Calculated properties

Calculations on Al2 O11 Si2 Sn2 (space group P-1) with SevenNet-l3i5+D3(BJ) (machine-learned potential) (remark: doubtful: the cell and its end members may not have kept one structure) yield an alloy formation enthalpy from the P-1 parent compounds Al<sub>2</sub>Si<sub>4</sub>O<sub>11</sub> and Al<sub>2</sub>Sn<sub>4</sub>O<sub>11</sub> of 94.34 meV/atom.